{"compound": "LaRu2As2", "space_group": "I4/mmm", "method": "r²SCAN", "mean interband ε2 from 800 to 2500 nm": 16}
{"compound": "Ir3PtGe4", "space_group": "Pm", "method": "r²SCAN", "mean interband ε2 from 800 to 2500 nm": 11}
{"compound": "Sr2TaIr4Ge3", "space_group": "P-4m2", "method": "r²SCAN", "mean interband ε2 from 800 to 2500 nm": 24}
{"compound": "Zr3Ga", "space_group": "I4/mmm", "method": "r²SCAN", "mean interband ε2 from 800 to 2500 nm": 47}